DFT results

Formula, Case, Method, Remark, Migration barrier of the pair of substitutional Cl and a vacancy on Mo sites (along [-111]) [eV], Migration barrier of the Cl interstitial or interstitialcy (along [-111]) [eV], Migration barrier of the Cl interstitial or interstitialcy (along [1-12]) [eV]
Cl diffusion along the coincidence interface of Mo(110) with Si-terminated 3C-SiC(111), "6:5 coincidence cell, rotation angle 19.5°, SiC strained by 2.3% and 0.2%", RPBE, the same calculation in r2SCAN missed its lab check; an idealized interface, 2.47, 1.38, 1.82